{"formula": "nitrogen solute at the Σ5 (210)[001] coincidence-site-lattice symmetric tilt boundary in bcc molybdenum", "case": "one segregated atom for every 0.89 nm² of boundary", "xc": "DFT-r2SCAN", "remark": "this method missed its lab check", "E_seg at the most stable segregation site, relative to an interstitial site in bulk Mo (negative if bound) [eV]": -2.26}
{"formula": "N at the coincidence interface of Mo(110) with N-terminated WC-type TaN(0001)", "case": "most stable interstitial site, one solute atom per 1.05 nm², matched at 15:14 surface cells, rotated by 0.4°, TaN strained by 1.4% and -0.7%", "xc": "DFT-r2SCAN", "remark": "not checked against measurements; an idealized interface, with no sites tried inside the TaN", "E_seg relative to an interstitial site in bulk Mo (negative if bound) [eV]": -2.15}
{"formula": "nitrogen segregated at the Mo(001)∥TiN(001) coincidence interface", "case": "interfacial solute density of one atom per 0.79 nm², 8:9 surface cells in coincidence at 45°, TiN side strained by -0.7% and -0.7%", "xc": "RPBE", "remark": "not checked against measurements; an idealized interface, with no sites tried inside the TiN", "E_seg at the most stable segregation site, relative to an interstitial site in bulk Mo (negative if bound) [eV]": -1.67}